Calculated properties

1. non-crystalline InGaZnO4 formed by cooling at 270 kelvin per picosecond, In atom (bonded to 6 O at 2.10 to 2.21 Å), defect-free, quenched sample 4: DFT-r2SCAN (remark: such values missed their lab check, which had only other elements; a learned potential made the glass) ¹¹⁵In NMR quadrupolar coupling parameter C_Q -147 MHz, ηQ 0.62
2. oxygen-deficient Ga-doped rutile TiO2 (2 Ti-site Ga and 1 O vacancy in 8 f.u.), lowest arrangement found, (110) film clamped to the lattice of SnO2, space group P1, the ideal rutile cell's axes a ≤ b, single domain at 0 K and fixed strain: DFT (LDA) (remark: the same calculation in r2SCAN+rVV10 missed its lab check; for one orientation of the dopants; the cell is polar, so this may be a frozen ferroelectric's response; undoped rutile TiO2 comes out much too soft) lowest principal static k-value 31.8, middle principal value of the diagonalised static permittivity tensor 39.1, largest eigenvalue of the static dielectric tensor 60.6
3. the reaction Mo((CH3)3CN)2(N(CH3)2)(NH2)* → Mo((CH3)3CN)2(N(CH3)2)(NH)* + H* on Mo/N-terminated β-Mo2N(001): harmonic transition-state theory on rev-vdW-DF2 (remark: this method missed its lab check on barriers; the program warned about an electronic state) lg(k_fwd/s⁻¹) at 200 °C 0.0, lg(k_fwd/s⁻¹) at 300 °C 2.3, lg(k_fwd/s⁻¹) at 400 °C 4.0, log10 of the site-normalized backward rate constant in s⁻¹ at unit coverages, 300 °C 2.4
4. amorphous HfO2 with 6.7 OH per nm², inhibitor layer of phenylphosphonic acid (bound by PhPO3H2 + OH* → PC6H5O3* + H* + H2O), 1.19 nm² cell: rev-vdW-DF2//r2SCAN+rVV10 (remark: r2SCAN+rVV10 missed its lab check on layers' densities and losses; one patch of a glass that a learned potential made; the first product reacted further) saturation packing density, limited by available sites or by a loss of over 1.0 eV in energy gain relative to the first molecule 3.3 molecules per nm²
5. sinoite (Si2N2O), zinc on the silicon site (Zn_Si), charge 0, spin 1, about C1 symmetry, nucleus: O with 2 Si at 1.61 to 1.64 Å, 2.66 Å from the atom with the most spin: DFT-HSE06 isotropic hyperfine interaction with the oxygen-17 nucleus -5.13 MHz, b(¹⁷O) in A∥ = a + 2b -1.85 MHz, ¹⁷O quadrupole coupling constant -5.22 MHz, quadrupolar asymmetry parameter ηQ 0.17, Voronoi spin population of the atom 0.019 electrons, s-orbital spin population in the atom's PAW sphere 0.001 electrons
6. gaseous Al(NEt2)2, name: bis(diethylamido)aluminium: r2SCAN-D4//ωB97X-D3(BJ) (remark: not checked against measurements) vertical ionization energy 6.76 eV, adiabatic ionisation energy 5.58 eV, vertical electron affinity 0.48 eV, adiabatic electron affinity EA_ad 1.06 eV, vertical detachment energy of the anion 1.37 eV
7. In-Ga-Zn oxide (amorphous, 5:1:3 metal atomic ratio), O atom (bonded to 2 In and 2 Zn; 3.13 Å from the defect) at interstitial H (charge -1; as H on metal; nearest metals Zn at 1.7 Å, Zn at 1.8 Å, Zn at 1.9 Å, In at 3.3 Å and In at 3.3 Å): DFT-r2SCAN (remark: not checked against measurements; a learned potential made the glass; usually not the lowest form at this charge; without the cell's charged background, about 0.2 eV higher per unit of positive charge; with the core hole its sign may differ) initial-state O 1s core-level shift (CLS) from the mean O binding energy in the defect-free film -0.05 eV, initial-state O 1s core-level binding energy shift relative to the same atom in the defect-free structure -0.05 eV
8. the reaction N2H4* → NH2NH* + H* on Ru(0001) precovered with 2.5 acac per nm², 1.59 nm² cell, acac: acetylacetonate: harmonic transition-state theory on rev-vdW-DF2 (remark: this method missed its lab check on clean surfaces' barriers; the barrier may be too high, as the path starts above the reactants' lowest state) lg(k_fwd/s⁻¹) at 200 °C 3.4, lg(k_fwd/s⁻¹) at 300 °C 5.3, lg(k_fwd/s⁻¹) at 400 °C 6.6, log10 of the site-normalized backward rate constant in s⁻¹ at unit coverages, 300 °C 6.8
9. Al6/Al(111), lowest heaped or upright form: r2SCAN+rVV10 minimum Al–Al distance within the cluster 2.61 Å, nearest-neighbour distance to surface Al 2.61 Å, net Hirshfeld spin moment of the cluster 0.0 μ_B, metal–support adhesion energy of the whole cluster, with the free cluster held in its adsorbed shape (positive if bound) 8.52 eV
10. (001)-stacked superlattice of MgO and BeO, both in the sodium chloride structure, 1 and 1 cation planes in turn, stress-free, space group P21, pseudocubic axes a ≤ b: DFT-PBEsol (remark: not checked against measurements; the rock-salt cell is probably only metastable) lattice parameter a 4.231 Å, b-axis length 4.264 Å, c-axis length 4.071 Å, V/Z 18.35 Å³, maximum deviation from 90° of the angles between lattice vectors 2.3 °
11. chlorine–strontium neutral-atom pair in isolation, lowest electronic state found, spin-unrestricted: scalar-relativistic r2SCAN N↑ − N↓ at 0.2 Å separation 1, N↑ − N↓ at 0.25 Å separation 1, N↑ − N↓ at 0.3 Å separation 1, N↑ − N↓ at 0.35 Å separation 1, N↑ − N↓ at 0.4 Å separation 1, N↑ − N↓ at 0.45 Å separation 1
12. gaseous BeI, name: beryllium monoiodide: B2GP-PLYP-D3(BJ)//ωB97X-D3(BJ) (remark: not checked against measurements) vertical ionization energy 8.31 eV, adiabatic ionisation energy 8.26 eV, vertical electron affinity 1.04 eV, adiabatic electron affinity EA_ad 1.28 eV, vertical detachment energy of the anion 1.54 eV
13. vacuum-separated ZrO2 (001) slab containing 6 cation planes and constructed from the non-centrosymmetric orthorhombic structure (space group Pca2_1), polar axis c, 1×2 cell, with 3 × (OH⁻ added on the positive face and H⁺ added on the negative face) per 53 Å² cell: one-shot HSE06 on r2SCAN+rVV10 orbitals and geometries (remark: not checked against measurements) E(parent bulk) − E(monoclinic P21/c bulk) 62.4 meV per cation
14. solid W(C5H4tBu)2H2, molecular crystal, space group P-1, 2 formula units per primitive cell, hypothetical packing copied from the Mo analogue: rev-vdW-DF2 mass per unit volume 1.801 g/cm3
15. gaseous SnFBr⁻, doublet, anion of: bromofluorotin: ωB97X-D3(BJ) Hirshfeld charge q(Sn) -0.15 e, Hirshfeld charge q(F) -0.41 e, Hirshfeld charge q(Br) -0.44 e, Hirshfeld ρs(Sn) 0.90, Hirshfeld ρs(F) 0.04, Hirshfeld ρs(Br) 0.06
16. (001) SnF4, reaction Sn(acac)2* + 2 F* → Sn vacancy + SnF2(acac)2(g) at a top Sn atom (originally bonded to 6 F), 1.65 nm² cell: RPBE//r2SCAN+rVV10 (remark: not checked against measurements) E_des of the etch product 0.81 eV